Relaxed structures from a DFT study of the reaction Sn(NMe2)4 → Sn(NMe2)3* + NMe2* (dissociative adsorption) on bare wurtzite ZnO(10-10)

They can include metastable forms and reference structures, such as a clean host or a free molecule. Learned potentials proposed many of the starting structures, and made any amorphous part.

A slab (64 O and 64 Zn atoms), relaxed in r2SCAN+rVV10 with the first 64 atoms held:
128
Lattice="12.9027 0 0 0 10.3924 0 0 0 30" pbc="T T F"
O 1.611 1.972 6
O 4.837 1.972 6
O 8.062 1.972 6
O 11.288 1.972 6
O 1.611 7.168 6
O 4.837 7.168 6
O 8.062 7.168 6
O 11.288 7.168 6
Zn 1.607 0.163 6.344
Zn 4.833 0.163 6.344
Zn 8.059 0.163 6.344
Zn 11.284 0.163 6.344
Zn 1.607 5.359 6.344
Zn 4.833 5.359 6.344
Zn 8.059 5.359 6.344
Zn 11.284 5.359 6.344
Zn 3.224 2.578 6.815
Zn 6.45 2.578 6.815
Zn 9.675 2.578 6.815
Zn 12.901 2.578 6.815
Zn 3.224 7.774 6.815
Zn 6.45 7.774 6.815
Zn 9.675 7.774 6.815
Zn 12.901 7.774 6.815
O 3.22 4.541 6.964
O 6.446 4.541 6.964
O 9.671 4.541 6.964
O 12.897 4.541 6.964
O 3.22 9.737 6.964
O 6.446 9.737 6.964
O 9.671 9.737 6.964
O 12.897 9.737 6.964
O 0.003 1.941 8.765
O 3.228 1.941 8.765
O 6.454 1.941 8.765
O 9.68 1.941 8.765
O 0.003 7.137 8.765
O 3.228 7.137 8.765
O 6.454 7.137 8.765
O 9.68 7.137 8.765
Zn -0.001 5.179 8.878
Zn 3.225 5.179 8.878
Zn 6.45 5.179 8.878
Zn 9.676 5.179 8.878
Zn -0.001 10.376 8.878
Zn 3.225 10.376 8.878
Zn 6.45 10.376 8.878
Zn 9.676 10.376 8.878
Zn 1.616 2.556 9.675
Zn 4.841 2.556 9.675
Zn 8.067 2.556 9.675
Zn 11.293 2.556 9.675
Zn 1.616 7.752 9.675
Zn 4.841 7.752 9.675
Zn 8.067 7.752 9.675
Zn 11.293 7.752 9.675
O 1.612 4.53 9.758
O 4.838 4.53 9.758
O 8.064 4.53 9.758
O 11.289 4.53 9.758
O 1.612 9.726 9.758
O 4.838 9.726 9.758
O 8.064 9.726 9.758
O 11.289 9.726 9.758
O 1.615 1.933 11.559
O 4.84 1.933 11.559
O 8.066 1.933 11.559
O 11.291 1.933 11.559
Zn 1.613 5.154 11.641
Zn 4.839 5.154 11.641
Zn 8.064 5.154 11.641
Zn 11.291 5.154 11.641
O 1.614 7.129 11.559
O 4.84 7.129 11.559
O 8.065 7.129 11.559
O 11.292 7.129 11.559
Zn 1.614 10.351 11.641
Zn 4.839 10.351 11.641
Zn 8.065 10.351 11.641
Zn 11.29 10.351 11.641
Zn 0.002 2.58 12.44
Zn 3.227 2.582 12.44
Zn 6.453 2.582 12.44
Zn 9.679 2.583 12.44
Zn 0.002 7.779 12.44
Zn 3.227 7.778 12.44
Zn 6.452 7.778 12.44
Zn 9.679 7.777 12.44
O 0 4.538 12.551
O 3.226 4.54 12.551
O 6.452 4.539 12.552
O 9.678 4.54 12.551
O 0.001 9.737 12.551
O 3.226 9.735 12.551
O 6.452 9.736 12.551
O 9.678 9.735 12.551
O 0.003 1.946 14.353
O 3.227 1.945 14.353
O 6.453 1.945 14.352
O 9.679 1.946 14.352
O 0.001 7.141 14.352
O 3.228 7.142 14.353
O 6.453 7.142 14.353
O 9.678 7.141 14.353
Zn 0 5.178 14.499
Zn 3.226 5.179 14.499
Zn 6.452 5.178 14.5
Zn 9.678 5.177 14.5
Zn 0.002 10.374 14.5
Zn 3.227 10.374 14.499
Zn 6.452 10.374 14.499
Zn 9.679 10.375 14.498
Zn 1.615 2.766 14.972
Zn 4.84 2.765 14.971
Zn 8.066 2.764 14.971
Zn 11.292 2.764 14.972
Zn 1.614 7.96 14.971
Zn 4.84 7.961 14.972
Zn 8.066 7.961 14.971
Zn 11.291 7.961 14.971
O 1.613 4.575 15.316
O 4.839 4.573 15.317
O 8.065 4.573 15.317
O 11.29 4.573 15.317
O 1.614 9.769 15.317
O 4.84 9.77 15.317
O 8.066 9.77 15.316
O 11.291 9.77 15.316

A slab (8 C, 24 H, 4 N, 64 O, 1 Sn and 64 Zn atoms), relaxed in r2SCAN+rVV10 with the first 64 atoms held:
165
Lattice="12.9027 0 0 0 10.3924 0 0 0 30" pbc="T T F"
O 1.611 1.972 6
O 4.837 1.972 6
O 8.062 1.972 6
O 11.288 1.972 6
O 1.611 7.168 6
O 4.837 7.168 6
O 8.062 7.168 6
O 11.288 7.168 6
Zn 1.607 0.163 6.344
Zn 4.833 0.163 6.344
Zn 8.059 0.163 6.344
Zn 11.284 0.163 6.344
Zn 1.607 5.359 6.344
Zn 4.833 5.359 6.344
Zn 8.059 5.359 6.344
Zn 11.284 5.359 6.344
Zn 3.224 2.578 6.815
Zn 6.45 2.578 6.815
Zn 9.675 2.578 6.815
Zn 12.901 2.578 6.815
Zn 3.224 7.774 6.815
Zn 6.45 7.774 6.815
Zn 9.675 7.774 6.815
Zn 12.901 7.774 6.815
O 3.22 4.541 6.964
O 6.446 4.541 6.964
O 9.671 4.541 6.964
O 12.897 4.541 6.964
O 3.22 9.737 6.964
O 6.446 9.737 6.964
O 9.671 9.737 6.964
O 12.897 9.737 6.964
O 0.003 1.941 8.765
O 3.228 1.941 8.765
O 6.454 1.941 8.765
O 9.68 1.941 8.765
O 0.003 7.137 8.765
O 3.228 7.137 8.765
O 6.454 7.137 8.765
O 9.68 7.137 8.765
Zn -0.001 5.179 8.878
Zn 3.225 5.179 8.878
Zn 6.45 5.179 8.878
Zn 9.676 5.179 8.878
Zn -0.001 10.376 8.878
Zn 3.225 10.376 8.878
Zn 6.45 10.376 8.878
Zn 9.676 10.376 8.878
Zn 1.616 2.556 9.675
Zn 4.841 2.556 9.675
Zn 8.067 2.556 9.675
Zn 11.293 2.556 9.675
Zn 1.616 7.752 9.675
Zn 4.841 7.752 9.675
Zn 8.067 7.752 9.675
Zn 11.293 7.752 9.675
O 1.612 4.53 9.758
O 4.838 4.53 9.758
O 8.064 4.53 9.758
O 11.289 4.53 9.758
O 1.612 9.726 9.758
O 4.838 9.726 9.758
O 8.064 9.726 9.758
O 11.289 9.726 9.758
O 11.287 1.934 11.548
O 11.293 7.122 11.538
O 1.599 1.934 11.559
O 4.841 1.932 11.567
O 8.091 1.933 11.571
Zn 4.841 5.149 11.643
Zn 1.618 5.163 11.638
Zn 8.064 5.155 11.64
Zn 11.284 5.151 11.635
O 1.604 7.141 11.567
O 4.835 7.128 11.561
O 8.07 7.133 11.561
Zn 4.833 10.349 11.647
Zn 1.606 10.357 11.638
Zn 8.072 10.354 11.638
Zn 11.298 10.367 11.618
Zn 3.215 2.573 12.439
Zn 6.468 2.568 12.44
Zn 3.222 7.781 12.435
Zn 6.454 7.777 12.43
Zn 9.702 7.764 12.444
Zn 9.712 2.577 12.497
Zn 12.876 2.606 12.455
O 9.674 4.534 12.54
O 0.003 4.563 12.539
Zn 12.875 7.752 12.465
O 3.227 4.534 12.551
O 6.453 4.528 12.552
O 3.215 9.741 12.57
O 6.456 9.736 12.553
O 9.702 9.733 12.55
O 12.889 9.721 12.555
O 12.892 1.948 14.309
O 6.433 7.124 14.344
O 9.72 7.125 14.312
Zn 0.024 0.008 14.418
O 3.207 1.938 14.363
O 6.476 1.934 14.367
O 9.709 1.937 14.39
O 3.227 7.146 14.354
O 12.852 7.152 14.363
Zn 9.665 10.378 14.429
Zn 9.722 5.138 14.477
Zn 3.23 5.173 14.495
Zn 6.451 5.156 14.497
Zn 12.859 5.155 14.487
Zn 3.201 10.367 14.523
Zn 6.475 10.358 14.504
Zn 1.58 2.789 14.94
Zn 1.588 7.916 14.944
Zn 8.087 7.869 14.927
Zn 4.84 2.737 14.952
Zn 8.096 2.776 14.969
Zn 4.84 7.974 14.959
O 4.837 4.547 15.314
O 11.291 4.499 15.32
O 1.602 4.602 15.306
O 8.08 4.588 15.319
Zn 11.269 7.776 15.292
O 1.571 9.732 15.34
O 8.1 9.689 15.271
O 4.84 9.782 15.325
Zn 11.315 2.593 15.384
O 11.307 9.832 15.44
H 0.808 1.236 16.821
H 8.683 1.254 16.997
H 9.57 6.226 17.147
N 11.69 1.8 17.207
H 0.553 2.983 17.191
N 11.047 7.752 17.254
H 8.938 7.899 17.294
C 0.241 1.953 17.426
Sn 11.225 10.005 17.52
H 11.954 5.878 17.57
H 0.175 7.241 17.559
C 9.729 7.208 17.612
H 7.499 0.142 17.657
H 1.292 9.161 17.682
C 8.376 0.748 17.92
C 12.084 6.922 17.88
H 9.949 2.716 18.013
H 11.407 3.702 18.073
C 11.022 2.683 18.186
N 9.457 10.342 18.444
H 0.511 1.769 18.47
H 8.062 1.517 18.644
H 9.626 7.082 18.695
C 1.124 9.438 18.725
H 1.78 10.303 18.919
H 12.054 6.988 18.974
N 12.638 9.746 18.981
H 11.197 2.357 19.217
H 1.474 8.617 19.371
H 8.203 8.957 19.454
C 9.072 9.611 19.628
H 9.892 8.985 19.988
C 12.456 10.382 20.266
H 11.417 0.284 20.422
H 0.179 0.892 20.392
H 8.801 10.3 20.444
H 12.733 9.693 21.078

A slab (8 C, 24 H, 4 N, 64 O, 1 Sn and 64 Zn atoms), relaxed in r2SCAN+rVV10 with the first 64 atoms held:
165
Lattice="12.9027 0 0 0 10.3924 0 0 0 30" pbc="T T F"
O 1.611 1.972 6
O 4.837 1.972 6
O 8.062 1.972 6
O 11.288 1.972 6
O 1.611 7.168 6
O 4.837 7.168 6
O 8.062 7.168 6
O 11.288 7.168 6
Zn 1.607 0.163 6.344
Zn 4.833 0.163 6.344
Zn 8.059 0.163 6.344
Zn 11.284 0.163 6.344
Zn 1.607 5.359 6.344
Zn 4.833 5.359 6.344
Zn 8.059 5.359 6.344
Zn 11.284 5.359 6.344
Zn 3.224 2.578 6.815
Zn 6.45 2.578 6.815
Zn 9.675 2.578 6.815
Zn 12.901 2.578 6.815
Zn 3.224 7.774 6.815
Zn 6.45 7.774 6.815
Zn 9.675 7.774 6.815
Zn 12.901 7.774 6.815
O 3.22 4.541 6.964
O 6.446 4.541 6.964
O 9.671 4.541 6.964
O 12.897 4.541 6.964
O 3.22 9.737 6.964
O 6.446 9.737 6.964
O 9.671 9.737 6.964
O 12.897 9.737 6.964
O 0.003 1.941 8.765
O 3.228 1.941 8.765
O 6.454 1.941 8.765
O 9.68 1.941 8.765
O 0.003 7.137 8.765
O 3.228 7.137 8.765
O 6.454 7.137 8.765
O 9.68 7.137 8.765
Zn -0.001 5.179 8.878
Zn 3.225 5.179 8.878
Zn 6.45 5.179 8.878
Zn 9.676 5.179 8.878
Zn -0.001 10.376 8.878
Zn 3.225 10.376 8.878
Zn 6.45 10.376 8.878
Zn 9.676 10.376 8.878
Zn 1.616 2.556 9.675
Zn 4.841 2.556 9.675
Zn 8.067 2.556 9.675
Zn 11.293 2.556 9.675
Zn 1.616 7.752 9.675
Zn 4.841 7.752 9.675
Zn 8.067 7.752 9.675
Zn 11.293 7.752 9.675
O 1.612 4.53 9.758
O 4.838 4.53 9.758
O 8.064 4.53 9.758
O 11.289 4.53 9.758
O 1.612 9.726 9.758
O 4.838 9.726 9.758
O 8.064 9.726 9.758
O 11.289 9.726 9.758
O 11.294 1.935 11.548
O 11.289 7.122 11.538
O 1.588 1.934 11.571
O 4.837 1.933 11.567
O 8.08 1.934 11.559
Zn 4.838 5.149 11.643
Zn 1.614 5.155 11.64
Zn 8.061 5.163 11.638
Zn 11.296 5.151 11.634
O 1.61 7.133 11.56
O 4.845 7.128 11.56
O 8.079 7.142 11.569
Zn 1.606 10.355 11.638
Zn 4.844 10.351 11.646
Zn 8.073 10.356 11.638
Zn 11.281 10.368 11.618
Zn 3.21 2.57 12.441
Zn 6.465 2.574 12.438
Zn 3.227 7.776 12.43
Zn 6.459 7.781 12.434
Zn 12.88 7.766 12.441
Zn 9.706 2.607 12.456
Zn 12.869 2.577 12.498
O 0.004 4.534 12.538
O 9.676 4.565 12.541
Zn 9.71 7.751 12.472
O 12.879 9.734 12.548
O 3.225 4.53 12.552
O 6.452 4.535 12.551
O 3.223 9.736 12.552
O 6.462 9.741 12.568
O 9.692 9.72 12.556
O 9.69 1.948 14.309
O 3.25 7.125 14.343
O 12.862 7.124 14.306
Zn 9.655 0.008 14.419
O 3.2 1.935 14.367
O 6.47 1.939 14.362
O 12.869 1.938 14.391
O 6.452 7.145 14.353
O 9.737 7.153 14.374
Zn 0.015 10.379 14.426
Zn 12.858 5.138 14.475
Zn 3.229 5.157 14.497
Zn 6.448 5.172 14.495
Zn 9.725 5.154 14.491
Zn 3.202 10.359 14.502
Zn 6.476 10.368 14.519
Zn 8.097 2.787 14.94
Zn 1.593 7.866 14.924
Zn 8.092 7.914 14.942
Zn 4.836 2.737 14.952
Zn 1.579 2.777 14.97
Zn 4.841 7.977 14.959
O 4.842 4.546 15.314
O 11.293 4.498 15.322
O 1.599 4.59 15.317
O 8.077 4.602 15.304
Zn 11.32 7.777 15.3
O 1.578 9.688 15.268
O 8.105 9.731 15.332
O 4.837 9.785 15.325
Zn 11.263 2.592 15.389
O 11.275 9.833 15.442
H 8.874 1.174 16.799
H 0.957 1.343 16.978
H 0.241 6.293 17.102
N 10.876 1.793 17.209
H 9.079 2.929 17.173
H 0.813 7.99 17.25
N 11.614 7.767 17.256
C 9.416 1.906 17.41
Sn 11.388 10.012 17.52
H 2.18 0.238 17.584
H 10.78 5.868 17.612
H 9.612 7.192 17.632
C 0.056 7.266 17.576
H 8.446 9.094 17.671
C 1.304 0.829 17.882
C 10.625 6.908 17.921
H 12.581 2.737 18.061
H 11.105 3.699 18.08
C 11.504 2.687 18.204
N 0.25 0.012 18.433
H 9.14 1.716 18.451
H 1.629 1.596 18.604
H 0.189 7.135 18.656
C 8.602 9.372 18.715
H 7.919 10.216 18.909
H 10.691 6.981 19.013
N 9.98 9.721 18.977
H 11.305 2.359 19.229
H 8.274 8.538 19.356
H 1.557 9.041 19.407
C 0.677 9.674 19.603
H 12.782 9.03 19.978
C 10.144 10.348 20.268
H 11.175 0.273 20.427
H 9.497 0.841 20.401
H 0.952 10.366 20.415
H 9.884 9.644 21.074

A slab (8 C, 24 H, 4 N, 64 O, 1 Sn and 64 Zn atoms), relaxed in r2SCAN+rVV10 with the first 64 atoms held:
165
Lattice="12.9027 0 0 0 10.3924 0 0 0 30" pbc="T T F"
O 1.611 1.972 6
O 4.837 1.972 6
O 8.062 1.972 6
O 11.288 1.972 6
O 1.611 7.168 6
O 4.837 7.168 6
O 8.062 7.168 6
O 11.288 7.168 6
Zn 1.607 0.163 6.344
Zn 4.833 0.163 6.344
Zn 8.059 0.163 6.344
Zn 11.284 0.163 6.344
Zn 1.607 5.359 6.344
Zn 4.833 5.359 6.344
Zn 8.059 5.359 6.344
Zn 11.284 5.359 6.344
Zn 3.224 2.578 6.815
Zn 6.45 2.578 6.815
Zn 9.675 2.578 6.815
Zn 12.901 2.578 6.815
Zn 3.224 7.774 6.815
Zn 6.45 7.774 6.815
Zn 9.675 7.774 6.815
Zn 12.901 7.774 6.815
O 3.22 4.541 6.964
O 6.446 4.541 6.964
O 9.671 4.541 6.964
O 12.897 4.541 6.964
O 3.22 9.737 6.964
O 6.446 9.737 6.964
O 9.671 9.737 6.964
O 12.897 9.737 6.964
O 0.003 1.941 8.765
O 3.228 1.941 8.765
O 6.454 1.941 8.765
O 9.68 1.941 8.765
O 0.003 7.137 8.765
O 3.228 7.137 8.765
O 6.454 7.137 8.765
O 9.68 7.137 8.765
Zn -0.001 5.179 8.878
Zn 3.225 5.179 8.878
Zn 6.45 5.179 8.878
Zn 9.676 5.179 8.878
Zn -0.001 10.376 8.878
Zn 3.225 10.376 8.878
Zn 6.45 10.376 8.878
Zn 9.676 10.376 8.878
Zn 1.616 2.556 9.675
Zn 4.841 2.556 9.675
Zn 8.067 2.556 9.675
Zn 11.293 2.556 9.675
Zn 1.616 7.752 9.675
Zn 4.841 7.752 9.675
Zn 8.067 7.752 9.675
Zn 11.293 7.752 9.675
O 1.612 4.53 9.758
O 4.838 4.53 9.758
O 8.064 4.53 9.758
O 11.289 4.53 9.758
O 1.612 9.726 9.758
O 4.838 9.726 9.758
O 8.064 9.726 9.758
O 11.289 9.726 9.758
O 11.287 1.934 11.549
O 11.29 7.122 11.539
O 1.604 1.933 11.558
O 4.843 1.933 11.567
O 8.091 1.932 11.57
Zn 4.84 5.149 11.643
Zn 1.619 5.164 11.637
Zn 8.066 5.156 11.64
Zn 11.284 5.151 11.634
O 1.604 7.141 11.566
O 4.833 7.128 11.561
O 8.071 7.136 11.563
Zn 1.604 10.355 11.638
Zn 4.835 10.351 11.644
Zn 8.076 10.353 11.641
Zn 11.291 10.366 11.618
Zn 3.217 2.575 12.439
Zn 6.469 2.572 12.438
Zn 3.22 7.78 12.438
Zn 6.451 7.777 12.429
Zn 9.703 7.762 12.45
Zn 9.711 2.582 12.492
Zn 12.881 2.603 12.45
O 9.674 4.539 12.544
O 0.003 4.559 12.534
Zn 12.876 7.752 12.463
O 3.227 4.535 12.552
O 6.454 4.532 12.552
O 3.216 9.741 12.563
O 6.456 9.737 12.552
O 9.702 9.731 12.563
O 12.884 9.721 12.551
O 0.005 1.94 14.304
O 6.43 7.129 14.344
O 9.718 7.127 14.325
Zn 0.012 0 14.415
O 3.213 1.941 14.363
O 6.477 1.938 14.364
O 9.707 1.933 14.382
O 3.222 7.148 14.358
O 12.852 7.148 14.354
Zn 9.673 10.378 14.446
Zn 9.727 5.136 14.489
Zn 3.228 5.176 14.497
Zn 6.452 5.16 14.497
Zn 12.86 5.152 14.478
Zn 3.201 10.369 14.51
Zn 6.465 10.364 14.499
Zn 1.587 2.79 14.943
Zn 8.082 7.876 14.922
Zn 4.843 2.744 14.954
Zn 8.1 2.776 14.962
Zn 1.581 7.913 14.958
Zn 4.835 7.974 14.964
O 11.298 4.478 15.312
O 1.6 4.602 15.306
O 4.838 4.554 15.312
O 8.079 4.587 15.317
Zn 11.271 7.778 15.292
O 1.568 9.736 15.315
O 8.093 9.699 15.271
O 4.835 9.783 15.322
Zn 11.325 2.567 15.356
O 11.306 9.826 15.465
H 0.852 1.717 16.957
N 11.655 1.805 17.207
H 12.289 5.911 17.277
H 9.074 7.712 17.335
N 11.188 7.718 17.259
H 0.218 3.336 17.368
H 9.824 6.102 17.402
H 8.293 9.792 17.365
H 0.354 7.383 17.548
H 1.676 10.268 17.483
C 0.11 2.26 17.555
Sn 11.411 9.974 17.562
C 9.923 7.145 17.73
H 10.763 3.635 17.77
C 12.299 6.896 17.76
H 9.691 2.221 17.891
C 10.713 2.575 18.045
C 8.415 10.084 18.409
H 7.935 0.681 18.522
C 1.516 9.905 18.496
H 0.35 2.059 18.606
H 2.017 8.923 18.554
H 12.237 6.747 18.842
H 9.845 7.181 18.824
N 0.111 9.793 18.82
N 9.802 10.123 18.808
H 7.84 9.385 19.039
H 10.947 2.485 19.111
H 2.037 0.175 19.205
C 12.816 9.054 20.05
C 9.954 0.287 20.135
H 0.534 8.146 20.081
H 9.393 1.228 20.246
H 11.775 8.747 20.175
H 10.997 0.494 20.373
H 0.188 9.66 20.927
H 9.569 9.985 20.899

A slab (8 C, 24 H, 4 N, 64 O, 1 Sn and 64 Zn atoms), relaxed in r2SCAN+rVV10 with the first 64 atoms held:
165
Lattice="12.9027 0 0 0 10.3924 0 0 0 30" pbc="T T F"
O 1.611 1.972 6
O 4.837 1.972 6
O 8.062 1.972 6
O 11.288 1.972 6
O 1.611 7.168 6
O 4.837 7.168 6
O 8.062 7.168 6
O 11.288 7.168 6
Zn 1.607 0.163 6.344
Zn 4.833 0.163 6.344
Zn 8.059 0.163 6.344
Zn 11.284 0.163 6.344
Zn 1.607 5.359 6.344
Zn 4.833 5.359 6.344
Zn 8.059 5.359 6.344
Zn 11.284 5.359 6.344
Zn 3.224 2.578 6.815
Zn 6.45 2.578 6.815
Zn 9.676 2.578 6.815
Zn 12.901 2.578 6.815
Zn 3.224 7.774 6.815
Zn 6.45 7.774 6.815
Zn 9.676 7.774 6.815
Zn 12.901 7.774 6.815
O 3.22 4.541 6.964
O 6.446 4.541 6.964
O 9.672 4.541 6.964
O 12.897 4.541 6.964
O 3.22 9.737 6.964
O 6.446 9.737 6.964
O 9.672 9.737 6.964
O 12.897 9.737 6.964
O 0.003 1.941 8.765
O 3.228 1.941 8.765
O 6.454 1.941 8.765
O 9.68 1.941 8.765
O 0.003 7.137 8.765
O 3.228 7.137 8.765
O 6.454 7.137 8.765
O 9.68 7.137 8.765
Zn -0.001 5.179 8.878
Zn 3.225 5.179 8.878
Zn 6.45 5.179 8.878
Zn 9.676 5.179 8.878
Zn -0.001 10.376 8.878
Zn 3.225 10.376 8.878
Zn 6.45 10.376 8.878
Zn 9.676 10.376 8.878
Zn 1.616 2.556 9.675
Zn 4.841 2.556 9.675
Zn 8.067 2.556 9.675
Zn 11.293 2.556 9.675
Zn 1.616 7.752 9.675
Zn 4.841 7.752 9.675
Zn 8.067 7.752 9.675
Zn 11.293 7.752 9.675
O 1.612 4.53 9.758
O 4.838 4.53 9.758
O 8.064 4.53 9.758
O 11.289 4.53 9.758
O 1.612 9.726 9.758
O 4.838 9.726 9.758
O 8.064 9.726 9.758
O 11.289 9.726 9.758
O 11.294 1.934 11.547
O 11.289 7.122 11.538
O 1.588 1.933 11.571
O 4.837 1.933 11.567
O 8.08 1.934 11.559
Zn 4.837 5.149 11.643
Zn 1.614 5.154 11.641
Zn 8.061 5.164 11.639
Zn 11.296 5.151 11.635
O 1.611 7.133 11.56
O 4.845 7.127 11.56
O 8.078 7.142 11.569
Zn 1.606 10.354 11.639
Zn 4.844 10.35 11.647
Zn 8.072 10.356 11.638
Zn 11.282 10.367 11.618
Zn 3.21 2.568 12.441
Zn 6.464 2.574 12.438
Zn 3.227 7.776 12.431
Zn 6.458 7.781 12.434
Zn 12.881 7.764 12.441
Zn 9.706 2.606 12.455
Zn 12.869 2.577 12.498
O 0.005 4.533 12.539
O 9.676 4.564 12.541
Zn 9.71 7.752 12.47
O 12.879 9.733 12.549
O 3.225 4.529 12.552
O 6.452 4.535 12.551
O 3.223 9.736 12.552
O 6.463 9.741 12.568
O 9.692 9.72 12.556
O 9.689 1.948 14.308
O 3.249 7.125 14.343
O 12.862 7.123 14.307
Zn 9.656 0.008 14.419
O 3.199 1.935 14.367
O 6.47 1.939 14.362
O 12.869 1.937 14.39
O 6.451 7.146 14.354
O 9.735 7.153 14.371
Zn 0.014 10.378 14.427
Zn 12.858 5.137 14.476
Zn 3.23 5.157 14.498
Zn 6.448 5.173 14.496
Zn 9.725 5.154 14.49
Zn 3.202 10.359 14.503
Zn 6.477 10.368 14.521
Zn 8.097 2.788 14.939
Zn 1.592 7.866 14.925
Zn 8.092 7.914 14.942
Zn 4.835 2.736 14.954
Zn 1.578 2.778 14.969
Zn 4.84 7.977 14.96
O 4.842 4.546 15.314
O 11.293 4.496 15.322
O 1.6 4.591 15.317
O 8.077 4.603 15.304
Zn 11.319 7.778 15.297
O 1.578 9.687 15.268
O 8.106 9.731 15.332
O 4.838 9.785 15.325
Zn 11.262 2.591 15.39
O 11.275 9.833 15.441
H 8.87 1.189 16.802
H 0.968 1.324 16.981
H 0.212 6.279 17.11
N 10.877 1.794 17.208
H 9.088 2.942 17.176
N 11.596 7.763 17.255
H 0.797 7.971 17.257
C 9.418 1.917 17.412
Sn 11.38 10.01 17.522
H 2.179 0.212 17.597
H 10.742 5.871 17.6
H 9.586 7.206 17.621
C 0.033 7.253 17.583
H 8.429 9.109 17.682
C 1.305 0.81 17.889
C 10.596 6.911 17.913
H 12.591 2.728 18.052
H 11.121 3.7 18.074
C 11.514 2.686 18.199
N 0.243 0 18.435
H 9.142 1.729 18.454
H 1.631 1.575 18.612
H 0.16 7.123 18.663
C 8.591 9.387 18.726
H 7.914 10.236 18.921
H 10.658 6.979 19.005
N 9.972 9.726 18.983
H 11.316 2.361 19.226
H 8.26 8.557 19.369
H 1.535 9.02 19.414
C 0.66 9.659 19.607
H 12.758 9.019 19.976
C 10.142 10.36 20.27
H 11.175 0.28 20.427
H 9.499 0.857 20.4
H 0.934 10.347 20.421
H 9.879 9.662 21.08

A slab (8 C, 24 H, 4 N, 64 O, 1 Sn and 64 Zn atoms), relaxed in r2SCAN+rVV10 with the first 64 atoms held:
165
Lattice="12.9027 0 0 0 10.3924 0 0 0 30" pbc="T T F"
O 1.611 1.972 6
O 4.837 1.972 6
O 8.062 1.972 6
O 11.288 1.972 6
O 1.611 7.168 6
O 4.837 7.168 6
O 8.062 7.168 6
O 11.288 7.168 6
Zn 1.607 0.163 6.344
Zn 4.833 0.163 6.344
Zn 8.059 0.163 6.344
Zn 11.284 0.163 6.344
Zn 1.607 5.359 6.344
Zn 4.833 5.359 6.344
Zn 8.059 5.359 6.344
Zn 11.284 5.359 6.344
Zn 3.224 2.578 6.815
Zn 6.45 2.578 6.815
Zn 9.675 2.578 6.815
Zn 12.901 2.578 6.815
Zn 3.224 7.774 6.815
Zn 6.45 7.774 6.815
Zn 9.675 7.774 6.815
Zn 12.901 7.774 6.815
O 3.22 4.541 6.964
O 6.446 4.541 6.964
O 9.671 4.541 6.964
O 12.897 4.541 6.964
O 3.22 9.737 6.964
O 6.446 9.737 6.964
O 9.671 9.737 6.964
O 12.897 9.737 6.964
O 0.003 1.941 8.765
O 3.228 1.941 8.765
O 6.454 1.941 8.765
O 9.68 1.941 8.765
O 0.003 7.137 8.765
O 3.228 7.137 8.765
O 6.454 7.137 8.765
O 9.68 7.137 8.765
Zn -0.001 5.179 8.878
Zn 3.225 5.179 8.878
Zn 6.45 5.179 8.878
Zn 9.676 5.179 8.878
Zn -0.001 10.376 8.878
Zn 3.225 10.376 8.878
Zn 6.45 10.376 8.878
Zn 9.676 10.376 8.878
Zn 1.616 2.556 9.675
Zn 4.841 2.556 9.675
Zn 8.067 2.556 9.675
Zn 11.293 2.556 9.675
Zn 1.616 7.752 9.675
Zn 4.841 7.752 9.675
Zn 8.067 7.752 9.675
Zn 11.293 7.752 9.675
O 1.612 4.53 9.758
O 4.838 4.53 9.758
O 8.064 4.53 9.758
O 11.289 4.53 9.758
O 1.612 9.726 9.758
O 4.838 9.726 9.758
O 8.064 9.726 9.758
O 11.289 9.726 9.758
O 8.026 7.13 11.549
Zn 11.34 0 11.574
O 1.614 1.926 11.573
O 4.874 1.933 11.573
O 8.068 1.947 11.57
O 11.286 1.964 11.57
Zn 1.628 5.154 11.649
Zn 4.829 5.171 11.646
Zn 8.033 5.162 11.629
Zn 11.323 5.18 11.631
O 1.617 7.131 11.56
O 4.828 7.149 11.583
O 11.336 7.15 11.572
Zn 4.826 10.347 11.642
Zn 8.001 10.374 11.586
Zn 1.611 10.339 11.657
O 9.682 9.679 12.342
Zn 0.008 2.601 12.444
Zn 3.248 2.569 12.444
Zn 9.662 2.677 12.416
Zn 9.663 7.705 12.397
Zn 6.476 2.6 12.505
O 9.68 4.614 12.535
Zn 0.054 7.775 12.507
Zn 3.199 7.769 12.519
Zn 6.444 7.756 12.499
O 3.231 4.528 12.57
O 0.006 4.555 12.583
O 6.444 4.559 12.575
O 3.225 9.741 12.571
O 6.455 9.732 12.574
O 12.861 9.752 12.599
Zn 9.678 0.113 14.02
O 9.737 2.006 14.304
O 9.637 7.172 14.313
O 3.263 1.881 14.355
O 12.865 1.907 14.369
O 6.501 1.958 14.405
O 0.031 7.239 14.43
O 3.179 7.181 14.402
O 6.487 7.152 14.42
Zn 6.415 0.005 14.452
Zn 6.49 5.144 14.531
Zn 3.216 5.226 14.527
Zn 9.629 5.18 14.485
Zn 0.039 5.262 14.525
Zn 3.213 10.288 14.54
Zn 12.901 10.349 14.5
Zn 1.635 2.692 14.919
Zn 11.326 2.882 14.924
Zn 11.269 7.912 14.904
Zn 4.85 2.769 14.953
Zn 4.817 7.904 15.005
O 8.205 9.865 15.182
Zn 8.132 2.596 15.342
O 1.612 4.494 15.268
O 4.84 4.575 15.33
O 11.288 4.672 15.328
Zn 8.065 7.838 15.251
O 1.562 9.754 15.323
O 8.083 4.496 15.358
O 4.886 9.735 15.375
O 10.984 9.776 15.412
Zn 1.615 7.857 15.579
Sn 9.471 10.05 16.844
H 6.533 0.69 17.111
N 8.468 1.572 17.141
H 10.449 7.109 17.176
N 8.563 8.08 17.21
N 1.763 7.094 17.313
H 12.564 9.716 17.327
H 12.745 6.26 17.414
H 3.75 7.719 17.517
H 10.223 2.689 17.56
H 3.547 5.949 17.593
H 9.098 6.084 17.64
H 6.611 8.797 17.604
C 7.123 1.376 17.725
H 1.134 5.101 17.707
C 9.511 7.093 17.742
H 6.596 2.338 17.762
C 0.833 6.148 17.867
C 3.082 6.915 17.859
C 9.222 2.535 17.969
H 8.7 3.496 17.955
H 6.878 7.097 18.026
C 7.336 8.094 18.025
C 12.128 9.618 18.321
N 10.808 10.227 18.387
H 12.135 8.553 18.599
H 7.164 0.987 18.751
H 9.755 7.28 18.793
H 9.33 2.204 19.006
H 0.728 6.298 18.957
H 3.062 6.962 18.963
H 12.799 10.136 19.019
H 7.536 8.371 19.068
H 9.215 0.115 19.745
C 10.241 10.127 19.718
H 10.22 9.095 20.108
H 10.829 0.332 20.428
